Simulation summary

HSEsol+SOC gives VW3 [P4/mmm] (remark: doubtful: it includes the strain energy of another functional's geometry) an energy relative to the Fm-3m structure of 13.08 meV/atom.

LDA gives tetragonal Mg2Ge [P4/nmm] (remark: doubtful: it includes the strain energy of another functional's geometry) an energy relative to the Fm-3m structure of 84.88 meV/atom.

PBEsol predicts that trigonal Cs2HfBr6 [P-3m1] has an energy relative to the Fm-3m structure of 18.38 meV/atom.

M06-SX predicts that tetragonal HfPd2Al [P4/mmm] (remark: doubtful: it includes the strain energy of another functional's geometry) has an energy relative to the Fm-3m structure of 110.8 meV/atom.

HSE03 predicts that MgNi2In [P63/mmc] (remark: doubtful: it includes the strain energy of another functional's geometry) has an energy relative to the Fm-3m structure of 64.37 meV/atom.

r2SCAN gives cubic Sr2LuPO6 [Fm-3m] (R-3 symmetry prior to optimization) an energy relative to the Fm-3m structure of 0.00 meV/atom.

WC gives cubic ZrGe [F-43m] (remark: doubtful: it includes the strain energy of another functional's geometry) an energy relative to the Fm-3m structure of 1090 meV/atom.

PBEsol predicts that rhombohedral Rb2O [R-3m] has an energy relative to the Fm-3m structure of 17.77 meV/atom.

LDA predicts that Mg2AuAg [P4/mmm] (remark: doubtful: it includes the strain energy of another functional's geometry) has an energy relative to the Fm-3m structure of 12.90 meV/atom.

r2SCAN+D3(BJ)-ATM gives SrHfF6 [R-3m] an energy relative to the Fm-3m structure of 15.71 meV/atom.

r2SCAN+D3(BJ) predicts that rhombohedral Sr2AuP [R-3m] (remark: doubtful: it includes the strain energy of another functional's geometry) has an energy relative to the Fm-3m structure of 28.54 meV/atom.

PET-OMat-S (machine-learned potential) gives tetragonal IrSn2 [P4_2/mnm] an energy relative to the Fm-3m structure of 80.45 meV/atom.

HSE06 predicts that tetragonal PtNiAl2 [I-4m2] (remark: doubtful: it includes the strain energy of another functional's geometry) has an energy relative to the Fm-3m structure of 47.24 meV/atom.

AM05 predicts that tetragonal Cu3Al [I4/mmm] (remark: doubtful: it includes the strain energy of another functional's geometry) has an energy relative to the Fm-3m structure of -20.88 meV/atom.

RPA@r2SCAN predicts that rhombohedral Ba2AuAs [R-3m] has an energy relative to the Fm-3m structure of 51.11 meV/atom.

rSCAN predicts that hexagonal PdAl2 [P-62m] (remark: doubtful: it includes the strain energy of another functional's geometry) has an energy relative to the Fm-3m structure of 50.23 meV/atom.

HSE12 predicts that tetragonal MgScAu2 [P4/mmm] (remark: doubtful: it includes the strain energy of another functional's geometry) has an energy relative to the Fm-3m structure of 21.74 meV/atom.

WC gives Li2O [P42/mnm] (started as Pnnm) (remark: doubtful: it includes the strain energy of another functional's geometry) an energy relative to the Fm-3m structure of 60.64 meV/atom.

rVV10 gives orthorhombic Ba2AuSb [Amm2] (remark: doubtful: it includes the strain energy of another functional's geometry) an energy relative to the Fm-3m structure of 78.24 meV/atom.

r2SCAN+D3(BJ) gives tetragonal Sr2AuSb [P4/mmm] (remark: doubtful: it includes the strain energy of another functional's geometry) an energy relative to the Fm-3m structure of 90.77 meV/atom.